At the PBE0 level, Rb2ZnSiTe4 (I-42m) shows a bulk modulus of 18 GPa.